LiSb2Te2 in Cm | r2SCAN+rVV10 | magnetization M 0.00 μ_B/atom
Pt31SnS32 in Imm2 | r2SCANh | magnetization M 0.00 μ_B/atom
MnFeCo2 in P4/mmm | r²SCAN | magnetization M 2.27 μ_B/atom
Ca2LaCu4 in R-3m | r2SCAN+rVV10 | magnetization M 0.00 μ_B/atom
ScRhMo2O8 in Immm | r2SCAN+U | magnetization M 0.00 μ_B/atom
BiRuO3(SeO4) in P-3 | r2SCAN+rVV10 | magnetization M 0.00 μ_B/atom
Ir4Be3Zn2 in I4/mmm | r²SCAN | magnetization M 0.00 μ_B/atom
Ga4Al5Sb9 in I-4m2 | r2SCAN+rVV10 | magnetization M 0.00 μ_B/atom